First-principles data

Li14P2O3N6 in P-3, trigonal / r2SCAN meta-GGA / Li root mean square displacement (1D RMSD) at 298 K 0.100 Å / P root mean square displacement (1D RMSD) at 298 K 0.058 Å / O root mean square displacement (1D RMSD) at 298 K 0.076 Å / N root mean square displacement (1D RMSD) at 298 K 0.071 Å
BaScS2F in P4/mmm, holes / r2SCAN + SOC / max. power factor/τ (Seebeck magnitude ≥ 100 μV/K, T = 300 K) 4.7 ×10¹⁰ W/(m K² s) / max. power factor/τ (Seebeck magnitude ≥ 100 μV/K, T = 600 K) 18 ×10¹⁰ W/(m K² s)
BiZn2VO6 in P-1, triclinic, at T = 300 K / r2SCAN meta-GGA / size of cubic forces relative to harmonic forces in per cent for classical thermal motion 16 / Γ_4ph as a percentage of Γ_total for heat-carrying phonons 18 / percentage contribution of tunneling to thermal conductivity 20
SrGaPO in P63mc, hexagonal, electron carriers / HSE06 + SOC / S (900 K, doping 1e+18 cm⁻³) -680 μV/K / S (900 K, doping 1e+19 cm⁻³) -482 μV/K / S (900 K, doping 1e+20 cm⁻³) -288 μV/K / S (900 K, doping 1e+21 cm⁻³) -115 μV/K
lead hydroxychloride (Pb(OH)Cl) in C2/m, monoclinic / r2SCAN and r2SCAN+rVV10 / maximum polar LO phonon wavenumber 3726 cm-1
Ca3Mn2Si4O14 in C2/c, monoclinic, at T = 600 K / r2SCAN+U / frequency at which the normalised accumulated lattice thermal conductivity for 100 nm crystallites reaches 50% 101 cm-1 / frequency at which the normalised accumulated lattice thermal conductivity for 100 nm crystallites reaches 90% 532 cm-1
silver sulfide (Ag2S) in P212121, orthorhombic / HSE06 + SOC / 300 K intrinsic carrier concentration 1.1e+18 cm⁻³ / 600 K intrinsic carrier concentration 7.6e+18 cm⁻³ / 900 K intrinsic carrier concentration 1.9e+19 cm⁻³
CaNi2Fe(PO4)3 in Imma, orthorhombic / r2SCAN+U / calculated direct band gap 2.40 eV
Cu2Ga2Te3S in C2, monoclinic / HSE06 + SOC / intrinsic Seebeck coefficient at 900 K -347 μV/K
wurtzite beryllium telluride, electron carriers / HSE06 + SOC / highest power factor normalised by the relaxation time at 300 K 45 ×10¹⁰ W/(m K² s) / highest power factor normalised by the relaxation time at 600 K 120 ×10¹⁰ W/(m K² s) / highest power factor normalised by the relaxation time at 900 K 190 ×10¹⁰ W/(m K² s)
CuSb2Xe4F20 in I-4, tetragonal / r2SCAN+rVV10 / average on-site harmonic force constant for copper 237 N/m / average on-site harmonic force constant for antimony 815 N/m / average on-site harmonic force constant for xenon 203 N/m / average on-site harmonic force constant for fluorine 141 N/m
Mg2CoH5 in P4/nmm, holes / r2SCAN + SOC (remark: The undoped crystal's own electrons and holes change the coefficient by 10 μV/K or more up to 10¹⁹ per cm³ at 600 K and up to 10²⁰ at 900 K, and the second set's often at heavier doping and lower temperature too. Those values, of which some even have their sign reversed, hang on the gap, and on giving electrons and holes the same relaxation time. r2SCAN usually makes a gap too narrow. HSE06 gives these bands a gap of 1.32 eV) / S (300 K, doping 1e+18 cm⁻³) 607 μV/K / S (300 K, doping 1e+19 cm⁻³) 414 μV/K / S (300 K, doping 1e+20 cm⁻³) 220 μV/K / S (300 K, doping 1e+21 cm⁻³) 64 μV/K
NZP-type SrTi4(PO4)6 / r2SCAN meta-GGA / Sr-projected mean phonon frequency 105 cm-1 / Ti-projected mean phonon frequency 328 cm-1 / P-projected mean phonon frequency 642 cm-1 / O-projected mean phonon frequency 508 cm-1
Li2IrIn in F-43m, cubic / PBEsol + SOC / electron-phonon coupling parameter λep 0.27 / proportion of the total e-ph coupling strength λ carried by the three lowest-lying branches 62 % / superconducting Tc 0.00 K / superconducting Tc from anisotropic theory 0.00 K / phonon-enhanced Sommerfeld coefficient 4.0 mJ/(K² mol of formula units) / sum of the spin-up and spin-down DOS at the Fermi energy 0.33 per eV per atom
BaCaZnAs2 in Cmc21, orthorhombic, at T = 600 K / r2SCAN+rVV10 / median phonon mean free path for heat conduction 14 nm / median vg of heat-carrying phonons 2.1 km/s / median τph (heat carriers) 5.5 ps
Ba2Gd2Si4O13 in C2/c / r2SCAN meta-GGA / Ba root mean square displacement (1D RMSD) at 0 K 0.037 Å / Gd root mean square displacement (1D RMSD) at 0 K 0.031 Å / Si root mean square displacement (1D RMSD) at 0 K 0.041 Å / O root mean square displacement (1D RMSD) at 0 K 0.057 Å